Computed values

α-cristobalite SiO2(101) with 4.9 single silanols per nm², reaction Sn-O-H* + Hf(NMe2)4 → Sn-O-Hf(NMe2)3* + HNMe2 (next cycle's ligand exchange; following O-H* + SnCl4 → O-SnCl3* + HCl and then O-SnCl3* + H2O → O-SnCl2(OH)* + HCl and then O-SnCl2(OH)* + H2O → O-SnCl(OH)2* + HCl and then O-SnCl(OH)2* + H2O → O-Sn(OH)3* + HCl; the grafted Sn is bonded to one O and one OH of the surface), 1.63 nm² cell by r²SCAN+rVV10 (remark: other bonds change too) -> formed Hf-O bond length in the final state (FS) 1.95 Å
TiN(111), with a full layer of O in the places of the next N, and H on one O in three, reaction O-H* + HfCl4 → O-HfCl3* + HCl (first ligand exchange), 0.93 nm² cell by r²SCAN+rVV10 -> formed Hf-O bond length in the final state (FS) 2.18 Å